Substitutional cobalt on the tungsten site (Co$_{\mathrm{W}}$) in WP$_{2}$ (tungsten phosphide) in Cmc2$_{1}$ (site fraction 1/12) was studied in SG4, where its electronic DOS in a window of about ±0.4 eV centered on the Fermi energy equals 0.249 states/eV per atom.
Substitutional copper on the gold site (Cu$_{\mathrm{Au}}$) in ZrAu$_{2}$ intermetallic in I4/mmm (site fraction 1/18) was studied in r²SCAN, where its electronic DOS in a window of about ±0.4 eV centered on the Fermi energy equals 0.498 states/eV per atom.